First-principles data

| Compound | Symmetry | Theory | Remark | Result |
|---|---|---|---|---|
| ZnGa4Al4 | I4/mmm | DFT (r2SCAN) | - | elastic stiffness constant C11 89.3 GPa; elastic stiffness constant C12 62.5 GPa; elastic stiffness constant C13 68.4 GPa; elastic stiffness constant C33 93.5 GPa; elastic stiffness constant C44 17.1 GPa; elastic stiffness constant C66 15.9 GPa |
| Au2BiAs | R-3m | DFT (r2SCAN) | - | Au 5d PDOS per atom integrated over occupied states 9.6; gold 5d band centre (filled states only, Fermi level at zero) -4.75 eV; Bi 6s PDOS per atom integrated over occupied states 1.9; bismuth 6s band centre (filled states only, Fermi level at zero) -11.10 eV; Bi 6p PDOS per atom integrated over occupied states 3.1; bismuth 6p band centre (filled states only, Fermi level at zero) -3.44 eV |
| Tl3Ho2ScSe6 | C2/m | r2SCAN+rVV10 shifted to the HSE06 gap | 4f levels left out | theoretical absorption edge offset above Eg 1.11 eV; direct absorption onset at α = 10 μm⁻¹ 3.18 eV; coefficient of direct absorption for 589 nm light 0.067 per μm; ideal solar cell efficiency for a 0.5 μm thick absorber with direct absorption only 7.5 % |
| Li3VSe2S2 | Cmm2 | r2SCAN+rVV10 | - | ⟨V_Bader⟩(Li) 3.8 Å3; ⟨V_Bader⟩(V) 10.2 Å3; ⟨V_Bader⟩(Se) 46.9 Å3; ⟨V_Bader⟩(S) 40.5 Å3 |
| Rb2Ag2ZrTeS3 | P1 | r2SCAN+rVV10 | - | E above hull 83 meV atom⁻¹; E_coh per atom 3.97 eV per atom; mass density 4.49 g/cm³; heat of formation with spin-orbit effects included -1.107 eV per atom |
| Sc3RuC4 | Immm | DFT (r2SCAN) | - | abs. cross section per particle volume (small sphere in water, 400–700 nm) 13 μm²/μm³; abs. cross section per particle volume (small sphere in water, 700–1350 nm) 4.0 μm²/μm³ |
| spodiosite-type Ca2(AsO4)Cl | - | DFT (r2SCAN) | - | shortest As–O bond length 1.68 Å; shortest Ca–O bond length 2.33 Å; shortest Ca–Cl bond length 2.81 Å |
| Pd3Te8 | R-3 | r2SCAN+rVV10 | - | ε1 at 633 nm -6.1; imaginary part of the dielectric function at 633 nm 19 |
| Ta5Mn | Cmmm | DFT (r2SCAN) | - | DOS at the Fermi level 0.96 per eV per atom |
| NaMg2RuH7 | P63/mmc | r2SCAN shifted to the HSE06 gap | - | n(0) 1.95; ε∞ 3.81; index of refraction at 589 nm 2.00; long-wavelength Δn 0.084; optical birefringence at 589 nm 0.092; Abbe value 30 |
| VW14Mo | Cmmm | DFT (r2SCAN) | - | abs. cross section per particle volume (small sphere in water, 400–700 nm) 11 μm²/μm³; abs. cross section per particle volume (small sphere in water, 700–1350 nm) 4.8 μm²/μm³ |
| C10H14Cu2N4O8 | P-1 | r2SCAN+rVV10 | - | density of states effective mass for electrons 10 m₀; NC (300 K) 8.5e+20 per cm³; energy offset of the next same-spin conduction band 0.05 eV; exchange splitting between the conduction band minima of the two spin channels 0.09 eV; mh* 17 m₀; hole density-of-states effective mass 8.5 m₀ |